When hexagonal W₂N in P6₃/mmc is calculated with PET-OMAD-S (machine-learned potential), the lowest optical-branch frequency at the BZ center (negative for an imaginary mode) is 89.93 1/cm.
When tetragonal TaRu₅Si₄ in P4/mmm ((110) plane strained biaxially by -0.75%) is calculated with DFT-PBEsol, the cell volume per atom is 12.8 A^3/atom.
We ran MACE-MPA-0 (machine-learned potential) on orthorhombic TaSiC₂ in Pmn2₁ and found that its enthalpy of formation is 0.02 eV atom⁻¹.
We ran DFT (LDA) on rhombohedral ordered GaP₀.₅Sb₀.₅ in R3m (+1.2% [0001] uniaxial strain) and found that its calculated band gap is 0.00 eV.
We ran rev-vdW-DF2 on rhombohedral GeSiC₃ in R3̄m and found that its cell volume per atom is 10.5 A^3/atom.
When orthorhombic MnNi₅ in Cmmm is calculated with MACE-MPA-0 (machine-learned potential), the lowest optical-branch frequency at the BZ center (negative for an imaginary mode) is 159.3 1/cm.
When TiRu2RhAl2 in P2/m is calculated with DFT (LDA), the calculated band gap is 0.00 eV.
When LiAg2Ga3O6 in C2/m is calculated with PBEsol+D3(BJ), the direction-averaged hole mass mh (harmonic mean) is 1.370 m₀.